compound	space group	theory	bulk elastic modulus [GPa]
Cd2Si2PSbAs2	C2	DFT-PBEsol	66
IrPdCuAl	F-43m	MACE-MPA-0 (machine-learned potential)	192
VNi$_{6}$In	P4/mmm	DFT-PBEsol	206
KBC	P$\bar{6}$m2	PBEsol+D3(BJ)	132
Cd$_{2}$Sn$_{2}$As$_{2}$BiSb	C2	DFT-PBEsol	43
La$_{2}$PdTe	R$\bar{3}$m	DFT-PBEsol	60
TaWPd$_{6}$	Cmmm	DFT-HSE06	244
CdB2TiO6	R-3	DFT-HSE06	151
MgV$_{4}$AlC$_{2}$	P$\bar{6}$m2	MACE-MPA-0 (machine-learned potential)	153
ordered LaHf$_{0.25}$Zr$_{0.75}$Ge	C2/m	MACE-MPA-0 (machine-learned potential)	56
NbCu$_{2}$	I4/mmm	DFT-PBEsol	174
LaZn$_{2}$GaAl	Imm2	DFT-r2SCAN	80